DFT results

rhombohedral AlBNSb in R3m, no. 160, Zn_Al defect, 25% Zn; WC (remark: doubtful); DOS within ~0.4 eV of EF 0.109 states/eV per atom
Cu2MnGaTe4 in I-4, Sn substituting for Ga, 1 in 4; DFT-PBEsol; DOS within ~0.4 eV of EF 0.285 states/eV per atom; spin polarization P close to the Fermi level 60.75 %; cell spin magnetic moment 16.99 Bohr magnetons; largest single-site spin moment (m_max) 3.842 Bohr magnetons
ε-tungsten semicarbide; DFT (r2SCAN); DOS within ~0.4 eV of EF 0.538 states/eV per atom
TiSi2TaC4 in P3m1, V substituting for Ti, 1 in 4; DFT (r2SCAN) (remark: doubtful: the average over energy may be far from the value at the Fermi level itself, and can even change the other way); DOS within ~0.4 eV of EF 0.234 states/eV per atom
rhombohedral AlBSb2 in R3m, no. 160, Si_B defect, 1 in 7; DFT (LDA); DOS within ~0.4 eV of EF 0.160 states/eV per atom
Si3C2Ge in Imm2, P substituting for C, 25% P; DFT-PBEsol; DOS within ~0.4 eV of EF 0.156 states/eV per atom
cubic Co4Al3Fe in Im-3m, no. 229; DFT (LDA) (remark: doubtful: the average over energy may be far from the value at the Fermi level itself, and can even change the other way); DOS within ~0.4 eV of EF 0.606 states/eV per atom; spin polarization P close to the Fermi level 0.22 %
tetragonal YRh2Si2 in I4/mmm, no. 139; DFT (r2SCAN); DOS within ~0.4 eV of EF 0.403 states/eV per atom
tetragonal Ti5NbRu6 in I4/mmm, no. 139, Hf_Ti defect (site 3 of 3), 20% Hf; TPSS; DOS within ~0.4 eV of EF 0.508 states/eV per atom
WMoC in Pnc2; DFT-PBE; DOS within ~0.4 eV of EF 0.534 states/eV per atom
orthorhombic VW2NbS8 in Pmm2, no. 25, Cl_S defect (site 3 of 4), 1 in 16; PBE+D3(BJ); DOS within ~0.4 eV of EF 0.379 states/eV per atom; spin polarization P close to the Fermi level -6.34 %
rhombohedral TaMoS2Se2 in R3m, no. 160, P_Se defect (next to 3 Mo), 1 in 8; rev-vdW-DF2; DOS within ~0.4 eV of EF 0.470 states/eV per atom
orthorhombic CoNi3Si8 in Cmmm, no. 65, Au_Ni defect (site 1 of 2), 1 in 6; DFT-PBEsol; DOS within ~0.4 eV of EF 0.267 states/eV per atom
BaCdSnH2 in P3m1, neutral Sn vacancy, 40-atom cell; DFT-PBEsol; DOS within ~0.4 eV of EF 0.103 states/eV per atom
monoclinic PtPd3Ge4 in Pm, no. 6, neutral H_i defect, 32-atom cell; DFT (r2SCAN); DOS within ~0.4 eV of EF 0.285 states/eV per atom
Pt3S2Se4 in P3m1; DFT (LDA); DOS within ~0.4 eV of EF 0.219 states/eV per atom